First-principles data

r2SCAN gives Ga2 Mn1 Ni3 V2 (space group Pn-3m) (remark: doubtful: a missing or small moment may come from starting with too little spin, or none) a mixing energy relative to VMn<sub>2</sub>Ga and VNi<sub>2</sub>Ga in the Fm-3m structure of 58.56 meV per atom.